Q: What does r²SCAN give for ordered CaAs0.25P2.75 (space group P1)?
A: The direction-averaged hole mass m_h (harmonic mean) is 0.631 m0.

Q: What does rVV10 give for TiSnS3Se (space group Pm) (at 2 GPa)?
A: The average DOS within approximately ±0.2 eV of the Fermi level is 0.260 states/eV per atom.